Sc2CrIr5B2 (P4/mbm), Ga substituting for B, 1 in 8
functional: DFT-PBEsol
density of states within about 0.4 eV of the Fermi level: 0.535 states/eV per atom
spin polarisation near the Fermi level: 48.77 %
net spin moment of the cell: 9.107 μB
largest spin moment on one atom: 2.263 μB

Pd11SiIn4 (C2, No. 5), large pair separation
functional: DFT (r2SCAN)
density of states within about 0.4 eV of the Fermi level: 0.368 states/eV per atom

SrPdNiGa5 (Imm2), (010) surface, 17.8 Å film
functional: hybrid DFT (HSE06)
density of states within about 0.2 eV of the Fermi level: 0.317 states/eV per atom

(110)-oriented MnFeNiGa surface (F-43m, No. 216), 6.0 Å thick film
functional: DFT-PBEsol
remark: doubtful
work function: 4.81 eV

Sr5Mg4Zn (P4/mmm, No. 123), Hg replacing Zn (HgZn), 1 out of 4
functional: PET-OMat-S (machine-learned potential)
substitution energy: -0.74 eV

(100)-oriented BaAu2GaAl surface (I-4m2, No. 119), 4.5 Å thick film
functional: SG4
density of states within about 0.2 eV of the Fermi level: 0.997 states/eV per atom

AuCuTeSe3 (P21/m, No. 11), Nb replacing Te (NbTe), 1 out of 4
functional: r²SCAN+D3(BJ)-ATM+SOC
remark: doubtful: it includes the strain energy of another functional's geometry
substitution energy: 1.83 eV

Rb2PdSSe (Cmc21), (100) surface, 3.7 Å film
functional: DFT (r2SCAN)
surface energy: 0.48 J/m²